[HSE06 with spin-orbit coupling where it matters, over all directions] chalcopyrite MgSiP2, carriers: electrons: CBM effective mass = 0.36 m_e
[r2SCAN+U] orthorhombic LiNiMnO4 (lithium nickel manganese oxide) (space group Imma): CBM effective mass = 2.34 m_e
[HSE06 with spin-orbit coupling where it matters, over all directions] trigonal ZrSeS (space group P3m1), carriers: electrons: CBM effective mass = 0.67 m_e